| compound | space group | system | theory | remark | result |
|---|---|---|---|---|---|
| adsorbate-free Mo(110) | - | Si atom (in Cl3Si; bonded to 3 Cl, and to 2 Mo of the surface) of the adsorbed product of the step SiCl4 → SiCl3* + Cl*, areal coverage of 0.89 per square nanometer | PBEsol ΔSCF on r2SCAN+rVV10 geometries | not checked against measurements; the product may have lower forms | Si 2p3/2 CLS relative to Si coordinated to 4 Cl in an isolated SiCl4 molecule, with the pre-adsorption surface work function added -4.08 eV |
| TiSi2 | Fddd | Ru on Ti's site, with a the shortest axis and c the longest | r2SCAN + defect scattering theory | not checked against measurements | orientationally averaged specific residual resistivity (dilute limit) 23.8 μΩ cm per at.%; dρ_0,a/dc (c → 0) 21.6 μΩ cm per at.%; b-axis residual resistivity per atomic percent in the dilute limit 24.6 μΩ cm per at.%; c-axis residual resistivity per atomic percent in the dilute limit 25.2 μΩ cm per at.% |
| the gas-phase reaction Ru(cymene) + Si(OH)(NH2)3 → RuH(OSi(NH2)3)(cymene) | - | second reactant: a molecular model of a silanol on nitride; surface modeled: silicon nitride; cymene: p-cymene | ωB97M-V//ωB97X-D3(BJ) (ωB97X-V for some structures) | not checked against measurements; another of the model's groups binds in the highest saddle, which may lie too low | ΔH‡(298 K) relative to separated reactants on the triplet surface -6.9 kJ mol⁻¹ |
| gas-phase reaction Co(iPr-amd)2 → CoH(iPr-amd) + CH3CH(CH3)NC(CH3)NC(CH3)CH3 | - | iPr-amd: N,N'-diisopropylacetamidinate | transition-state theory on ωB97M(2)//PBE0-D3(BJ) with Lindemann falloff | the same calculation in ωB97M-V missed its lab check on main-group rates; the saddle lies below the separated products | log10 k (s⁻¹) at 300 °C in 100 Pa N2 -2.5 |
| gaseous HfBr | - | name: hafnium monobromide | binary-encounter-Bethe (BEB) theory on Hartree-Fock orbitals with an ωB97M-V threshold | not checked against measurements; its ionization threshold is unsure; Hartree-Fock's electronic state may differ from DFT's | electron-impact ionisation rate coefficient for Maxwellian electrons at kT = 2 eV 1.4e-15 m³/s; electron-impact ionisation rate coefficient for Maxwellian electrons at kT = 3 eV 6.8e-15 m³/s; electron-impact ionisation rate coefficient for Maxwellian electrons at kT = 5 eV 2.9e-14 m³/s; electron-impact ionisation rate coefficient for Maxwellian electrons at kT = 10 eV 1e-13 m³/s |
| monoclinic HfO2 | #14 | point defect Nb_Hf, q = +1, n_def = 1 × 10²⁰ cm⁻³, no scattering by free carriers | PBEsol (partly with r2SCAN force constants) + T-matrix and Boltzmann transport | the same calculation in r2SCAN missed its lab check on dopants that give free carriers; the host's anharmonic force constants fit less well than usual | average phonon-defect scattering rate at 1.5 THz due to the mass difference only 0.28 ns⁻¹; average phonon-defect scattering rate at 2 THz due to the mass difference only 0.92 ns⁻¹; average phonon-defect scattering rate at 3 THz due to the mass difference only 6.1 ns⁻¹; average phonon-defect scattering rate at 4 THz due to the mass difference only 25 ns⁻¹; average phonon-defect scattering rate at 6 THz due to the mass difference only 39 ns⁻¹; average phonon-defect scattering rate at 8 THz due to the mass difference only 47 ns⁻¹ |
| Si(111), with one H on each top Si atom | - | etch step Cl(g) → Cl (on the site's own Si), with the surface's Si-Si (the named bond) parted (the first reaction of Cl• near the Si-Si back bond of (*Si)2SiCl2; once the site has reacted with 1 HCl), 1.15 nm² cell | HSE06-D3(BJ)//r2SCAN+rVV10 | this method missed its lab check on barriers; a barrierless path may exist; a structure isn't fully relaxed; another bond may react more easily; its electronic state is in doubt; semilocal DFT tends to lower or remove radicals' barriers; the etchant has already bound at the start; the path was followed in a higher electronic state; the saddle may be that of another motion | ΔE‡ relative to the initial state 0.47 eV |
| ligand dissociation step Al(CH3CH(CH2)CH3)Cl_ads → AlCl_ads + CH3CH(CH2)CH3_ads on the Al-terminated RuAl(100) slab | - | - | harmonic transition-state theory on r2SCAN+rVV10//rev-vdW-DF2 | the same calculation in rev-vdW-DF2 missed its lab check on barriers | base-10 logarithm of the forward reaction rate constant in s⁻¹ at 200 °C 2.5; base-10 logarithm of the forward reaction rate constant in s⁻¹ at 300 °C 4.3; base-10 logarithm of the forward reaction rate constant in s⁻¹ at 400 °C 5.6; 300 °C reverse rate constant per site at unit coverages, log10(k/s⁻¹) 9.3 |
| β-ZrF4(-111) slab | - | reaction Zr(hfac)2* + F* + Hhfac(g) → Zr(hfac)3* + HF(g) at a top Zr atom (originally bonded to 6 F), 1.80 nm² surface cell | HSE06-D3(BJ)//r2SCAN+rVV10 | not checked against measurements; a state may be metastable | reaction energy for uptake of the ligand 0.20 eV |
| InGaZnO4 in a low-density amorphous state at 4.75 g/cm³ | - | O atom (bonded to 2 Ga and 1 Zn; 3.08 Å from the defect) at an O vacancy (charge 0; the missing O was bonded to 2 In and 1 Ga; nearest metals In at 1.7 Å, Ga at 1.7 Å, In at 1.8 Å, Zn at 3.4 Å and In at 3.8 Å) | LAK on r2SCAN geometries | such values missed their lab check; a learned potential made the glass | ¹⁷O quadrupolar coupling constant C_Q 4.74 MHz |
| wurtzite GaN | #186 | point defect Ta_i, each chemical potential set to the energy per atom of the pure element | HSE | a lower state may be missing; the guest may have taken a host atom's site; a hybrid suits this metal reservoir poorly; not checked against measurements | formation energy with the Fermi level at midgap 6.15 eV; thermodynamically stable charge state at E_F = E_VBM + E_g/2 3 e; formation energy at the VBM for charge state +3 1.33 eV; formation energy at the VBM for charge state +2 3.60 eV |
| Al0.25Ga0.75N capped with Si3N4 on its polar surfaces | - | N atom (bonded to 2 Si at 1.69 to 1.70 Å and 1 Ga at 1.92 Å; 1.1 Å into the amorphous Si3N4 from the interface at the metal face (0001) of Al0.25Ga0.75N) in a stack | HSE06 ΔSCF | atoms' shifts narrowly missed their lab check; one small model of the interface; includes this model's interface dipole | core-level shift (CLS) of N 1s from its mean binding energy at interior sites of the Al0.25Ga0.75N -0.42 eV |
| cleavage of the Si–O bond by HF in water for the Si(OH)3-OSiH3 cluster model of SiO2 | - | 4 added explicit waters, c(etchant) = 1 mol/L, along the associative path | ωB97M-V/SMD//B3LYP-D4 | this method missed its lab check | gas-phase ΔE_el part of the activation Gibbs energy at 25 °C -21.1 kJ mol⁻¹; continuum solvation contribution to the Gibbs energy of activation at 25 °C 1.1 kJ mol⁻¹; zero-point energy contribution to the Gibbs free energy of activation at 25 °C 17.1 kJ mol⁻¹; ΔH_therm contribution to ΔG‡(25 °C) -5.5 kJ mol⁻¹; ΔG‡ − ΔH‡ at 25 °C (entropic term, −TΔS‡) 66.3 kJ mol⁻¹ |
| clean copper (111) surface | - | reaction [C4H9S]* + MoCl5 → Cl* + [C4H9S]MoCl4 at a full inhibitor layer of butanethiol (bound by BuSH → C4H9S* + ½ H2; 6.1 per nm²), 10 Pa gas pressure, 1.48 nm² cell | transition-state theory on r2SCAN+rVV10 | not checked against measurements; a higher saddle may lie on the way; an inhibitor lifts off the surface, over an unknown barrier; from a constrained structure, not a true saddle; includes a rearrangement of the surface; the adsorbed precursor is ionized, so this holds only at about one per cell; the top may be a constrained point on the way into the layer; with estimated vibrations | Arrhenius activation energy of the surface reaction starting from the adsorbed state at 400 °C 2.14 eV; log10 A (s⁻¹), reaction from the adsorbed state, 400 °C 12.4; log10 of the rate constant from the adsorbed state in s⁻¹ at 400 °C -3.7 |
| regular Si-O bond near the interface of orthorhombic Hf0.5Zr0.5O2(100) on amorphous SiO2 | - | 0.6 Å into the amorphous SiO2 from interface 1, total charge 0, reaction: among the atoms of Si-O + H2O, a step that breaks Hf-O, Hf-O and O-H and forms Hf-O and O-H | r²SCAN | one path at one site in one model; not checked against measurements | E_IS relative to neutral site + H2O(g) -1.05 eV; final-state energy, E_FS, with the bare neutral site and H2O in the gas phase as the energy zero 0.44 eV |
| gas-phase electron-impact dissociative ionization e + MnOF → MnF⁺ + O + 2e | - | - | PBE0-D3(BJ)//ωB97X-D3(BJ) | not checked against measurements | E_th (thermochemical, 0 K) 12.01 eV |
| Al0.75Sc0.25N:P (wurtzite, 2.08% of anion sites substituted) | - | fully relaxed Al36Sc12PN47 supercell, one special quasi-random structure | r2SCAN+rVV10 | this method missed its lab check | basal-plane high-frequency permittivity ε_∞,11, 3 ∥ c 4.89; ε_∞ parallel to c 5.16 |
| dissociation of adsorbed SiHCl into adsorbed SiCl and H on Ir(111) | - | - | harmonic transition-state theory on RPBE//rev-vdW-DF2 | the saddle is mainly another motion than the bond's breaking | base-10 logarithm of the forward reaction rate constant in s⁻¹ at 200 °C 12.8; base-10 logarithm of the forward reaction rate constant in s⁻¹ at 300 °C 12.8; base-10 logarithm of the forward reaction rate constant in s⁻¹ at 400 °C 12.8; 300 °C reverse rate constant per site at unit coverages, log10(k/s⁻¹) 4.5 |
| wurtzite ZnO with 8.33% Li and 8.33% B on the cation sublattice | - | fully relaxed Zn40Li4B4O48 supercell, one special quasi-random structure | GGA-PBEsol | not checked against measurements | open-circuit LA velocity along c, v_L^D 6.24 km s⁻¹ |
| amorphous WO3 with 4.1 OH per nm² (a model of tungsten's native oxide), carrying the product of Mo(CO)6 → Mo(CO)5* + CO | - | reaction Mo(CO)5* + H2 → Mo(CO)5(H2) (which leaves the surface), 1.46 nm² supercell | HSE06-D3(BJ)//r2SCAN+rVV10 | not checked against measurements; one patch of a glass that a learned potential made; the precursor's own reaction is doubtful | surface reaction barrier starting from the adsorbed state 0.53 eV; TS energy relative to separated reactants 0.39 eV; E(adsorbed products) − E(separated reactants) -0.08 eV; ΔE_rxn (separated reactants → separated products) 0.64 eV; E_des of the gaseous product 0.72 eV |
| perovskite-phase NaTaO3 | - | Pnma (No. 62), zero-stress lattice, pseudocubic setting a ≤ b ≤ c, mechanically clamped single domain at 0 K | r2SCAN+rVV10 with PBEsol's Born charges and ε∞ | this method missed its lab check; the soft mode is very sensitive to the pseudopotentials | ΔD/(ε_0 ΔE) along b between E = ±1 MV/cm 106; induced polarization ΔP along b at E = 1 MV/cm 9.31 μC/cm2; energy storage density at 1 MV/cm along b 4.30 J/cm³ |
| single Rh adatom on free-standing graphene containing a reconstructed V2(555-777) divacancy | - | - | RPBE on r2SCAN+rVV10 geometries | not checked against measurements | penetration barrier through the sheet from the landing site 3.67 eV |
| reaction SiH3* → SiH2* + H* on Si-terminated ZrSi2(021) (axes c < a < b) | - | - | rev-vdW-DF2 | - | length of the breaking Si-H bond in the transition state 2.18 angstrom; abs(ν_imag) at the TS, rigid slab 648 cm^-1; q_Bader(ads) at the TS -0.53 e; zero-point vibrational energy correction to the forward reaction barrier -0.10 eV |
| dissociation of adsorbed CHOH into adsorbed COH and H on Ru(10-15) | - | - | harmonic transition-state theory on optB88-vdW//rev-vdW-DF2 | the same calculation in rev-vdW-DF2 missed its lab check on barriers | base-10 logarithm of the forward reaction rate constant in s⁻¹ at 200 °C 9.6; base-10 logarithm of the forward reaction rate constant in s⁻¹ at 300 °C 10.3; base-10 logarithm of the forward reaction rate constant in s⁻¹ at 400 °C 10.7; 300 °C reverse rate constant per site at unit coverages, log10(k/s⁻¹) 5.2 |
| 2H-WS2 | P63/mmc | Ag on W's site | HSE | this charge state isn't settled | minimum Ag–S interatomic distance in charge state 0 2.46 angstrom; distance of the Ag atom from the lattice site, charge 0 0.15 angstrom; minimum Ag–S interatomic distance in charge state -1 2.44 angstrom; distance of the Ag atom from the lattice site, charge -1 0.35 angstrom; minimum Ag–S interatomic distance in charge state -2 2.52 angstrom; distance of the Ag atom from the lattice site, charge -2 0.28 angstrom |
| HF on the bare GaAs(110) surface | - | adsorbed as the whole molecule, 0.74 per square nanometre | r2SCAN+rVV10 | - | net atoms-in-molecules (Bader) charge on the adsorbate -0.08 e; ΔE_vac on adsorption 0.03 eV |
| TaCl5 adsorbed on Si0.5Ge0.5(100)-(2×1), with one H on each dimer atom | - | coverage 0.82 per nm², intact | rev-vdW-DF2//r2SCAN+rVV10 | not checked against measurements; one random arrangement of the alloy | adsorption energy (negative if bound) -0.76 eV |
| Ge–Si bond oxidation in GeH(SiH3)2-SiH3 (SiGe model cluster) by aqueous HO2⁻ | - | explicit solvation by 3 extra waters, 1 molar etchant, oxidation in more than one elementary step | r2SCAN-D4/SMD//B3LYP-D4 | this method missed its lab check; ωB97M-V's barriers for Ge and SiGe are far above those from measured etch rates | maximum Gibbs energy rise from the reactants or any minimum to a later transition state at 25 °C 35.5 kJ mol⁻¹; log10 of the per-bond transition state theory rate in s⁻¹ at 25 °C in 1 M etchant 6.6 |
| TiO2 in the anatase structure | - | (101) film coherently strained by +0.5% in plane, C2/m, crystal frame of undistorted anatase | GGA-PBEsol | not checked against measurements | a-axis length 3.758 angstrom; cell parameter along the b axis 3.789 angstrom; c-axis length 9.586 angstrom; cell volume divided by the number of formula units 34.12 Å³; largest deviation of α, β or γ from 90° 0.4 ° |
| Ti(CH3)(NH2)Cl3* dissociation into Ti(CH3)Cl3* and NH2* on the N/Ti-terminated TiN(100) surface | - | - | optB88-vdW//rev-vdW-DF2 | this method puts whole depositions too far uphill | reaction energy at infinite separation of the adsorbed species 0.20 eV |
| exit-channel complex of the gas-phase ScBr3 + AlCl3 → ScBr2Cl + AlBrCl2 ligand exchange | - | multiplicity = 1 | ωB97M-V//ωB97X-D3(BJ) | not checked against measurements | relative enthalpy at 298 K (vs. separated reactants) -158.7 kJ mol⁻¹ |
| non-crystalline In–Ga–Zn oxide with [In]:[Ga]:[Zn] = 1:3:2 | - | Ga atom (bonded to 4 O; 3.46 Å from the defect) at interstitial H (charge +1; as a hydroxyl; nearest metals Ga at 2.4 Å, Ga at 2.5 Å, Ga at 2.5 Å, Ga at 2.7 Å and In at 3.2 Å) | r²SCAN | such values missed their lab check; a learned potential made the glass | C_Q (e²qQ/h) of ⁷¹Ga 15.1 MHz; asymmetry parameter of the nuclear quadrupole interaction 0.14 |